{"compound": "O14PbSrTi6", "space_group": "#6", "method": "DFT (LDA)", "remark": "doubtful: it includes the strain energy of another functional's geometry", "mixing enthalpy with respect to P21/m PbTi3O7 and P21/m SrTi3O7 [meV per atom]": -1.154}